First-principles data

We ran PET-MAD-S 1.6 (machine-learned potential) on RbIn2ClBr2 in I4/mmm and found that its energy of formation is -1.27 eV/atom.
When rhombohedral BaHfSe3 in R-3c, rhombohedral is calculated with PBEsol, the energy of formation is -1.62 eV/atom.
We ran MS2 on CuAu-type copper indium telluride (remark: doubtful: it includes the strain energy of another functional's geometry) and found that its energy of formation is -0.23 eV/atom. Measurements on CuInTe2 (I-42d) find a formation enthalpy of -107.1 kJ/mol.
When orthorhombic Nb6CN5 in Amm2, orthorhombic is calculated with N12, the energy of formation is -0.99 eV/atom.
When tetragonal CoAgSn4 in P4/mmm, tetragonal is calculated with mBEEF, the energy of formation is -0.03 eV/atom.
When monoclinic Rb2ThCl4IBr in Cm, monoclinic is calculated with HSE06, the energy of formation is -2.14 eV/atom.
We ran LDA on tetragonal Ta3NbCr8 in P-4m2, tetragonal (remark: doubtful: it includes the strain energy of another functional's geometry) and found that its energy of formation is -0.07 eV/atom.
We ran r2SCAN on orthorhombic HfSn3Zr4N2 in Fmmm, orthorhombic and found that its energy of formation is -0.43 eV/atom.
We ran rSCAN on monoclinic In2AlGaPAs3 in Cm, monoclinic (remark: doubtful: it includes the strain energy of another functional's geometry) and found that its energy of formation is -0.46 eV/atom.
We ran r2SCAN on rhombohedral SrPH in R3m, rhombohedral and found that its energy of formation is -0.90 eV/atom.
When SrCaAuGa in R3m is calculated with SevenNet-l3i5 (machine-learned potential), the energy of formation is -0.57 eV/atom.
When tetragonal LiAgZnGeTe4 in I-4, tetragonal is calculated with r2SCAN, the energy of formation is -0.39 eV/atom.